DFT results

Ca2HfThBr12 (Pmm2, no. 25) by rVV10 => K0 27 GPa
LiCrBr4, neutral vacancy on the chromium sublattice in a sheet, supercell size: 36 atoms, reference: pure elements by r2SCAN => defect formation enthalpy ΔHf 6.25 eV
Cd2Zn3TeSSe3 (Pm, no. 6) by N12 => energy of mixing ΔE_mix (reference states: Cd2Zn3S2Se3 and Cd2Zn3Te2Se3, both in space group R3m) 3.409 meV atom⁻¹
Ba2SiSe4 (P21/m, no. 11) by HSE06 => theoretical band gap 3.31 eV
Sn6B3O9BrCl2 (R3, no. 146) by LAK => hole effective mass mh* harmonically averaged over directions 1.157 mₑ, energy of mixing ΔE_mix (reference states: Sn2BO3Br and Sn2BO3Cl, both in space group P321) 1.980 meV atom⁻¹
CdHgSe2 (Cm), (010) surface, 10.8 Å film by HISS => CBM depth below vacuum 4.47 eV
Pd7Pb8 (P2/m) by r2SCAN => ΔEf -0.26 eV/atom
Fr2RbSb (P63/mmc, no. 194) by r2SCAN+D3(BJ) => ΔEf -0.50 eV/atom
Hf2CN(100) (P4/nmm, no. 129), thickness t = 9.7 Å by HSE03+SOC => electronic density of states near the Fermi level (within about 0.2 eV) 0.331 states/eV per atom
KIrS2 (R3m, no. 160), antimony substitutional on sulfur (site 1 of 2), 1 of 14 replaced by r2SCAN => energy of substitution 2.41 eV
GeSi11 (Fmm2, no. 42), neutral vacancy on the silicon sublattice (site 8 of 8), supercell size: 36 atoms, chemical potential limit: Ge-rich by vdW-DF3-opt1 => defect formation enthalpy ΔHf 3.29 eV
BaHfAu2Ga2 (P-6m2, no. 187) by PET-OMAD-S (machine-learned potential) => elastic stiffness constant C44 24.98 GPa, ν (Hill average) 0.293, longitudinal wave velocity of the polycrystalline aggregate 3.446 km s⁻¹, vt (polycrystal) 1.864 km s⁻¹, elastic Debye temperature θD 220.1 K
V6SiC3 (P21/m, no. 11), neutral vacancy on the vanadium sublattice (site 3 of 6), 40-atom supercell by r2SCAN (remark: doubtful: the result may have an error that comes from the set-up or the analysis) => mean radial shift ⟨Δr⟩ of the defect's first neighbours (negative if inward) 0.082 Å
Ru2IrO6, (0001)-oriented film, t_film ≈ 8 Å, surface ∥ parent {111}_cubic by PBEsol+DMFT => max. long-lived d moment (PM state) 0.279 μ_B, highest instantaneous on-site magnetic moment of the d electrons 1.366 μ_B, ratio of the quasiparticle effective mass to the band mass 1.314
Pd4AgO8 (C2/m, no. 12), sulfur substitutional on oxygen (site 2 of 3), 1 of 16 replaced by r2SCAN => electronic density of states near the Fermi level (within about 0.4 eV) 0.462 states/eV per atom
Sn5PbSiO8 (P1, no. 1), small pair separation by LC-ωPBE => theoretical largest eigenvalue gap in the neighborhood of the Fermi level 7.162 eV, theoretical E_LUMO − E_HOMO 7.162 eV
YHf5N6 (C2/m) by HISS => electronic density of states near the Fermi level (within about 0.4 eV) 0.257 states/eV per atom
V5S8 (C2/m, no. 12), lithium substitutional on vanadium (site 1 of 3), 1 of 10 replaced by r2SCAN => energy of substitution 0.11 eV
Bi6MoO12 (R-3) by PBEsol => polycrystalline shear modulus in the Voigt-Reuss-Hill approximation 32.11 GPa, isotropic Young's modulus in the Voigt–Reuss–Hill (VRH) scheme 86.34 GPa, elastic stiffness constant C11 132.8 GPa, elastic stiffness constant C12 69.94 GPa
Ca2Ag3AlSn4 (P-4m2, no. 115), neutral vacancy on the silver sublattice (5-fold site), supercell size: 30 atoms, reference: pure elements by r2SCAN => defect formation enthalpy ΔHf 0.28 eV
MoCo5(10-10) (P-62m, no. 189), thickness t = 15.1 Å by vdW-DF2 (remark: doubtful: it includes the strain energy of another functional's geometry) => surface energy per unit area 2.19 J/m^2
MoSi2, (001)-oriented film, with a thickness of about 8 Å by PBEsol => WF 4.48 eV
BaZn, (110)-oriented film, thickness of about 11 Å, with substitution of the outermost Ba by Ca by r2SCAN => WF 2.96 eV
4H-AgI (P63mc, no. 186), 2D sheet, 2-layer stack by HSE06+D3 => VBM depth below vacuum 6.37 eV
Cd8S6TeSe (Pm) by HSE06 => average bond length from Te to its 4 closest atoms 2.766 Å, average bond length from Se to its 4 closest atoms 2.640 Å
Pb5SSe3Te (I4mm, no. 107), neutral vacancy on the lead sublattice (next to 1 S and 5 Se), supercell size: 30 atoms, reference: pure elements by HSE06 (remark: doubtful: it includes the strain energy of another functional's geometry) => defect formation enthalpy ΔHf 2.66 eV
WO3 (Pbcn, no. 60), vanadium substitutional on tungsten, 1 of 8 replaced by PBEsol (remark: doubtful) => total spin moment per cell 0.333 μ_B, highest spin moment of any atom 0.064 μ_B
rock-salt USb(001), thickness t = 9.1 Å by PBEsol => electronic density of states near the Fermi level (within about 0.2 eV) 3.593 states/eV per atom, spin polarization near the Fermi level 87.93 %, highest spin moment of any atom 2.323 μ_B
Ga7N3Sb2As2 (P1, no. 1) by r2SCAN => energy of mixing ΔE_mix (reference states: Ga7N3As4 and Ga7N3Sb4, both in space group R3) 19.42 meV atom⁻¹
RhNi(100) (I41/amd, no. 141), thickness t = 3.6 Å by PBEsol => net magnetization 0.58 μB/atom
Ba2SrAg2 (P4/mbm, no. 127), neutral strontium-on-silver antisite defect, 30-atom supercell by r2SCAN => max. displacement of host atoms 0.276 Å
Sn2Ge9Si (Cm), Pb substituting for Sn (next to 4 Ge), 1 in 4 by HSE06 => theoretical E_LUMO − E_HOMO 0.062 eV